First-principles data

Task: estimate the r2SCAN+rVV10 result for ScNiBi(110) covered by ZrCoBi(110).
Answer: separation work 3.29 J/m^2, shortest nearest-neighbour distance across the interface 2.66 angstrom and interfacial dipole -0.14 eV

Task: estimate the r2SCAN+rVV10 result for β-gallia-structured Ga2O3(100) with a Mo(110) overlayer.
Answer: equilibrium interfacial distance d0 1.43 angstrom

Q: What does r²SCAN give for substitutional Sb on the As or P site at the In0.5Ga0.5P/GaAs(001) heterointerface (0.78·10¹⁴ at./cm²)?
A: The segregation energy from bulk GaAs is 0.00 eV, the segregation energy from bulk In0.5Ga0.5P is -0.11 eV and the band offset shift (In0.5Ga0.5P − GaAs) is 0.00 eV.

Task: estimate the r2SCAN+rVV10 result for CaTe(100) covered by Cu(100).
Answer: shortest nearest-neighbour distance across the interface 2.65 angstrom and interfacial dipole 1.38 eV